Computed values

formula, system, theory, remark, result
reaction AlH(CH₃)₂* → AlH(CH₃)* + CH₃* on Al/Ir-terminated IrAl(110) precovered with 2.9 CH₂CHCH₂ per nm², cell cross-section 1.02 nm^2, r²SCAN+rVV10//rev-vdW-DF2, this method puts whole depositions too far uphill; a bond is so stretched that an adsorbate may be little more than its pieces, reaction energy (each species adsorbed separately) -0.22 eV
amorphous Ta₂O₅ with a surface OH concentration of 4.7 per nm², "reaction O-Zr(C5H5)(NMe2)2* + H2O → O-Zr(C5H5)(NMe2)(OH)* + HNMe2 (co-reactant's ligand exchange; following O-H* + ZrCp(NMe2)3 → O-Zr(C5H5)(NMe2)2* + HNMe2; the grafted Zr is bonded to one O of the surface; one surface proton has also moved), periodic surface cell, 1.27 nm²", rev-vdW-DF2//r²SCAN+rVV10, not checked against measurements; one patch of a glass that a learned potential made; other bonds change too; the starting surface has a lower form, "reaction energy (from the separated reactants to the separated products) -1.45 eV; reaction energy (from the separated reactants to the adsorbed products, before desorption) -2.07 eV; desorption energy of the gaseous product 0.62 eV"
reaction Ti(N(CH3)2)2Cl2* + SiI3* → Ti(N(CH3)2)2Cl* + SiClI3* on Si/Ti-terminated Ti5Si3(0001), -, RPBE//rev-vdW-DF2, "this method puts whole depositions too far uphill; the program warned about an electronic state; an adsorbed state has a lower form, perhaps behind a barrier; a pose with a barely broken bond is lower", reaction energy (each species adsorbed separately) 1.75 eV
CH₂CHCH₂* → CH₂CHCH* + H* on the Al-terminated Ni₂Al₃(101̄1) surface, -, rev-vdW-DF2, not checked against measurements, reaction energy (each species adsorbed separately) 0.15 eV
AlBr₂* dissociation to AlBr* + Br* on the (110) face of Al-terminated D0₂₃ (ZrAl3-type) ZrAl₃, -, r²SCAN+rVV10//rev-vdW-DF2, this method puts whole depositions too far uphill, reaction energy (each species adsorbed separately) 0.01 eV
"loss of one H atom from adsorbed Co(CH₂CHCH₂) to the Co/Si-terminated CoSi₂(110) surface, leaving Co(CH₂CHCH)* and H*", -, rev-vdW-DF2, this method puts whole depositions too far uphill, reaction energy (each species adsorbed separately) 0.14 eV
bond scission in Mo(NH)(PF₃)₄* to give Mo(NH)(PF₃)₃* and PF₃* on a β-Mo₂N(001) slab terminated by Mo and N atoms, -, r²SCAN+rVV10//rev-vdW-DF2, this method puts whole depositions too far uphill; a bond is so stretched that an adsorbate may be little more than its pieces, reaction energy (each species adsorbed separately) -0.22 eV
amorphous Nb2O5, "reaction Nb-O + HBr → Nb-Br + H-O of one molecule with one Nb-O bond, lowest found in a search over such bonds", r²SCAN+rVV10, this method missed its lab check on reaction energies; a learned potential made the glass; the search is unsure in glasses with a metal; the attacked bond doesn't fully break, "reaction energy (from the free gas and the empty glass, negative if favourable) -1.13 eV"
the reaction CH3OH* → CH3* + OH* on Rh(211) precovered with 1.7 (MeCp) per nm², 1.78 nm² cell, RPBE//rev-vdW-DF2, not checked against measurements; the layer has a lower arrangement that the search missed, reaction energy (each species adsorbed separately) -1.08 eV
otherwise clean GaAs(110) under −3.0% in-plane strain, "reaction H* + H* → H2(g) (recombinative desorption) at two bonded surface atoms (Ga-H and As-H), periodic surface cell, 1.27 nm²", HSE06-D3(BJ)//r²SCAN+rVV10, not checked against measurements, "reaction energy (to the separated products) 0.17 eV; reaction energy (to the adsorbed products, before desorption) 0.07 eV; desorption energy of the gaseous product 0.11 eV"
the reaction cyclo[C(CH3)CH(Si)CHCHCH]* → (MeCp)* + Si* on Sc/Si-terminated ScSi(010) (axes c < a < b), -, RPBE//rev-vdW-DF2, not checked against measurements, reaction energy (each species adsorbed separately) -1.56 eV
amorphous-phase Zr₂Al₂O₇, "reaction Zr-O + HCl → Zr-Cl + H-O of one molecule with one Zr-O bond, at a representative 2.32 Å Zr–O bond, with the attacked Zr coordinated by 8 O, and the leaving O by 2 Al and 2 Zr at 95°, 97° and 107° to that bond", rev-vdW-DF2 on r²SCAN+rVV10 geometries, the same calculation in r2SCAN+rVV10 missed its lab check on reaction energies; a learned potential made the glass; other bonds change too; the search is unsure in glasses with a metal; the molecule falls apart with no barrier; the attacked bond doesn't fully break, "reaction energy (from the free gas and the empty glass, negative if favourable) 2.08 eV"
step Ni(C₂H₅)Cl* + H* → NiCl* + C₂H₆* on NiAl(100) with Al termination, -, optB88-vdW//rev-vdW-DF2, this method puts whole depositions too far uphill, reaction energy (each species adsorbed separately) 0.48 eV
reaction CH₄* → CH₃* + H* on Mo(321) precovered with 7.2 CH₃ per nm², cell cross-section 1.11 nm^2, RPBE//rev-vdW-DF2, not checked against measurements; the search may have missed a lower arrangement of the layer, reaction energy (each species adsorbed separately) 0.22 eV
reaction Si(CH3)(N(CH3)2)* → SiN(CH3)2* + CH3* on W(110), -, RPBE//rev-vdW-DF2, not checked against measurements, reaction energy (each species adsorbed separately) -0.42 eV
amorphous Si3N4 with 4.3 NH2 and 4.3 NH per nm², "etch step (*N)3SiF + HCl(g) → (*N)2SiClF + *NH (HCl breaking the Si-N back bond), at the Si that starts bonded to F at 1.61, N at 1.74, N at 1.74 and N at 1.75 Å, whose 1.74 Å bond breaks, 1.16 nm² cell", HSE06-D3(BJ)//r²SCAN+rVV10 with a CCSD(T) cluster correction, "not checked against measurements; its edge-sharing tetrahedra may be unusually reactive; one patch of a glass that a learned potential made; one site of one small amorphous model; the surface is metastable, as it has a lower form", reaction energy (from the separated reactants to the product) -0.41 eV
SiI₂N(CH₃)₂* → SiIN(CH₃)₂* + I* on the Mo/Si-terminated (110) surface of tetragonal MoSi₂, -, optB88-vdW//rev-vdW-DF2, not checked against measurements; an adsorbate has partly split, reaction energy (each species adsorbed separately) -0.16 eV
hydrogen-terminated silicon (110) with one Si-H bond per top-layer atom, "etch step (*Si)(*SiH)2SiI + I2(g) → (*SiH)2SiI2 + *SiI (I2 breaking the Si-Si back bond), supercell cross-section 1.25 nm²", rev-vdW-DF2//r²SCAN+rVV10, "not checked against measurements; a ligand bridges two atoms, which the equation doesn't show; other bonds change too", reaction energy (from the separated reactants to the product) 0.48 eV
SiH₂I₂* scission to SiHI₂* + H* on Si-terminated IrSi (011) (axis convention b < a < c) precovered by 8.3 I nm⁻², cell cross-section 1.57 nm^2, r²SCAN+rVV10//rev-vdW-DF2, "not checked against measurements; the layer rearranges into a higher form than its reference, and a lower one may exist; an adsorbed state may be short-lived", reaction energy (each species adsorbed separately) 0.83 eV
amorphous TiSi2O6, "reaction Si-O + NH3 → Si-NH2 + H-O of one molecule with one Si-O bond, mean over 3 typical bonds", r²SCAN on r²SCAN+rVV10 geometries, the same calculation in r2SCAN+rVV10 missed its lab check on reaction energies; a learned potential made the glass; the search is unsure in glasses with a metal; at some sites the attacked bond doesn't fully break; at some sites it includes a lasting rearrangement of the glass, "reaction energy (from the free gas and the empty glass, negative if favourable) 0.98 eV"
"AlN(10-10), with one NH2 on each top Al and one H on each top N", "reaction N-AlMeCl* + NH2 → N-AlCl(NH2)* + Me (ligand's substitution by a radical; following N-H* + AlMe2Cl → N-AlMeCl* + CH4; the grafted Al is bonded to one N and one NH2 of the surface), 0.93 nm² cell", HSE06-D3(BJ)//r²SCAN+rVV10, not checked against measurements, "reaction energy (from the separated reactants to the separated products) -1.11 eV; reaction energy (from the separated reactants to the adsorbed products, before desorption) -1.33 eV; desorption energy of the gaseous product 0.22 eV"
elementary step SiH₂I₂* → SiHI₂* + H* on the Si-terminated (101̄2) surface of TaSi₂ at a preadsorbed Si coverage of 11.8 nm⁻², cell cross-section 1.53 nm^2, optB88-vdW//rev-vdW-DF2, not checked against measurements, reaction energy (each species adsorbed separately) -1.11 eV
α-Al₂O₃(0001) slab with a fluorinated surface holding 15.3 F per nm², "ligand transfer F* + TaCl5 → Cl* + TaFCl4, which hands Cl to a top Al atom (originally bonded to 3 O and 3 F), 1.37 nm^2 surface supercell", rev-vdW-DF2//r²SCAN+rVV10, not checked against measurements; a surface atom is also pulled from its site, "reaction energy (from the separated reactants to the adsorbed products, before desorption) 1.65 eV"
dissociation of adsorbed CH₃OH into adsorbed CH₃O and H on CO-precovered Ru(101̄5) (8.9 CO per nm²), cell cross-section 1.35 nm^2, RPBE//rev-vdW-DF2, "not checked against measurements; the layer rearranges into a higher form than its reference, and a lower one may exist; the search may have missed a lower arrangement of the layer", reaction energy (each species adsorbed separately) -0.41 eV